Compound	Space group	System	Functional	Result
Al$_2$CuAg	R3m	-	SevenNet-0 (machine-learned potential)	average volume per atom 15.4 A^3/atom
MoSTe	P63mc	sheet, 2 layers	PBE+D3(BJ)	workfunction 3.27 eV